HISS gives the •Si≡C3 defect near the Al<sub>2</sub>O<sub>3</sub>/4H-SiC(0001) interface (0.9 Å into the 4H-SiC from interface 1, the Si face, (0001), of 4H-SiC against Al2O3, total charge -1, reaction: among the atoms of Si-H + H in a bond of the channel, a step that breaks C-H, Si-H, O-Al and Al-O and forms Si-C, Si-H, O-Al, Al-O, Al-H, Al-O, O-Al and Al-H) (remark: one path at one site in one model; not checked against measurements) an energy of the initial state relative to the neutral dangling bond alone, H2 in the gas and an electron at the conduction edge of 4H-SiC of 1.26 eV and an energy of the final state relative to the neutral dangling bond alone, H2 in the gas and an electron at the conduction edge of 4H-SiC of -1.34 eV.